According to r²SCAN+rVV10, the band of the Mo-O stretch of O bonded to Mo and Si (mixed with the Si-O stretch of O bonded to Mo and Si; bend of OH bonded to Si; one mode per cell) at the reacting site before the step O-MoCl4* + BEt3 → O-MoEtCl3* + BEt2Cl (earlier: MoCl5 binds at O-H and loses Cl as HCl) on α-cristobalite SiO2(101) with 4.9 single silanols per nm² (1.6 nm² cell) (remark: such values missed their lab check in r2SCAN+rVV10) has a harm. freq. of 960 cm-1.